r²SCAN+rVV10 run on Fd-3m ZnAl2O4(110) on F-43m LiAlSi(110) finished: interface separation energy = 1.72 J m-2, d_min (film–substrate) = 1.86 Å, interfacial dipole shift = 0.30 eV
r²SCAN+rVV10 run on Si2CN4(100) covered by Ba4As2O(001) finished: interface separation energy = 0.80 J m-2, d_min (film–substrate) = 2.42 Å, interfacial dipole shift = -1.67 eV
r²SCAN+rVV10 run on Sb(0001)/BaF2(110) (fluorite type) (remark: this method failed a lab check: a work of adhesion's change between two substrates) finished: work of interfacial separation per unit area = 0.19 J m-2, work of adhesion Wad (at most 2γ_metal) = 0.19 J m-2, θc = 112 degrees
r²SCAN+rVV10 run on I-42d CdSnP2(110) on F-43m GaAs(110) finished: interface separation work (W_sep) = 1.67 J m-2, closest approach of atoms across the junction = 2.32 Å, potential step due to the interface dipole = 0.00 eV
r²SCAN+rVV10 run on Zn2SnO4(101) [spinel (111)] covered by Ba2TiO4(010) finished: interface separation energy = 1.45 J m-2, d_min (film–substrate) = 1.88 Å, interfacial dipole shift = -2.24 eV
r²SCAN+rVV10 run on Fm-3m La(100) on Im-3m Ta(100) finished: interface separation energy = 2.41 J m-2, d_min (film–substrate) = 3.01 Å, Φ(film) − Φ(substrate) = -1.04 eV
r²SCAN+rVV10 run on FeAl6(001) covered by MgAg(100) finished: interface separation energy = 2.31 J m-2, d_min (film–substrate) = 2.49 Å, Φ(film) − Φ(substrate) = -0.13 eV
r²SCAN+rVV10 run on ScAlN2(100) [wurtzite (11-20)] covered by InGaSb2(100) [zincblende (110)] finished: interface separation energy = 0.89 J m-2, d_min (film–substrate) = 1.96 Å, interfacial dipole shift = 2.56 eV
r²SCAN+rVV10 run on K2MgH4(001) covered by rock-salt NbN(100) (remark: this method failed a lab check: work of separation) finished: interface separation energy = 0.48 J m-2
r²SCAN+rVV10 run on KLaO2(10-14) covered by CuSe2(010) (remark: this method failed a lab check: work of separation) finished: interface separation energy = 0.54 J m-2
r²SCAN+rVV10 run on AgInS2(110) covered by hexagonal CuAlO2(10-10) finished: interface separation energy = 0.54 J m-2, d_min (film–substrate) = 2.27 Å, interfacial dipole shift = -0.44 eV
r²SCAN+rVV10 run on SnTe(110) covered by CdSnAs2(101) finished: interface separation energy = 0.49 J m-2, d_min (film–substrate) = 2.85 Å, interfacial dipole shift = 0.22 eV
r²SCAN+rVV10 run on Mg3NF3(100) covered by HgCdTe2(001) [zincblende (100)] finished: interface separation energy = 0.36 J m-2, d_min (film–substrate) = 2.40 Å, interfacial dipole shift = 0.57 eV
r²SCAN+rVV10 run on rhombohedral CuAlO2(01-12) covered by ThP(100) (remark: this method failed a lab check: work of separation) finished: interface separation energy = 0.98 J m-2
r²SCAN+rVV10 run on ScPt(111) covered by Ti3SiC2(0001) finished: interface separation energy = 3.73 J m-2, d_min (film–substrate) = 2.33 Å, Φ(film) − Φ(substrate) = 0.77 eV
r²SCAN+rVV10 run on MgF2(100) covered by BaAg2(011) (remark: this method failed a lab check: work of separation) finished: interface separation energy = 0.49 J m-2
r²SCAN+rVV10 run on P63/mmc Cr2AlC(0001) on P6/mmm LaCu2(0001) finished: interface separation energy = 3.76 J m-2, d_min (film–substrate) = 2.37 Å, Φ(film) − Φ(substrate) = 0.42 eV
r²SCAN+rVV10 run on I4/mcm Ta5Si3(110) on Fm-3m PaN(110) finished: interface separation energy = 3.55 J m-2, d_min (film–substrate) = 2.10 Å, Φ(film) − Φ(substrate) = 1.30 eV
r²SCAN+rVV10 run on Pt2Si(101) covered by A15 W(111) finished: interface separation energy = 4.81 J m-2, d_min (film–substrate) = 2.66 Å, Φ(film) − Φ(substrate) = -0.49 eV
r²SCAN+rVV10 run on Ba4As2O(101) covered by La2O2Te(101) finished: interface separation energy = 1.04 J m-2, d_min (film–substrate) = 2.23 Å, interfacial dipole shift = 0.10 eV
r²SCAN+rVV10 run on W(110) on SrHfO3(001) (orthorhombic perovskite structure) (remark: this method failed a lab check: a work of adhesion's change between two substrates) finished: work of interfacial separation per unit area = 1.90 J m-2, work of adhesion Wad (at most 2γ_metal) = 1.90 J m-2, θc = 121 degrees
r²SCAN+rVV10 run on Sb(0001)/ZrO2(100) (polar orthorhombic hafnia structure) (remark: this method failed a lab check: a work of adhesion's change between two substrates) finished: work of interfacial separation per unit area = 0.37 J m-2, work of adhesion Wad (at most 2γ_metal) = 0.37 J m-2, θc = 77 degrees
r²SCAN+rVV10 run on Ba2NF(0001) covered by Sr2PdO3(001) finished: interface separation energy = 0.66 J m-2, d_min (film–substrate) = 2.40 Å, interfacial dipole shift = -0.61 eV
r²SCAN+rVV10 run on CsHgF3(100) covered by Ba2HfS4(001) finished: interface separation energy = 1.38 J m-2, d_min (film–substrate) = 2.38 Å, interfacial dipole shift = -1.29 eV